First-principles data

r2SCAN gives Cu3Ag (P4/nmm) a density of 9.59 g/cm³, an energy above competing phases of 55 meV/atom, a cohesive energy of 3.58 eV/atom and a states at Fermi level of 0.29 per eV per atom.

r²SCAN+rVV10 predicts that tetragonal Cd3BeS4 (#121) has a density of 4.52 g/cm³, an energy above competing phases of 26 meV/atom and a cohesive energy of 3.38 eV/atom.

r2SCAN gives La3YTi4O14 (R-3m) a density of 5.53 g/cm³, an energy above competing phases of 50 meV/atom and a cohesive energy of 6.98 eV/atom.

r2SCAN predicts that hexagonal NdZnIn (#194) has a density of 7.35 g/cm³, an energy above competing phases of -18 meV/atom and a states at Fermi level of 0.49 per eV per atom.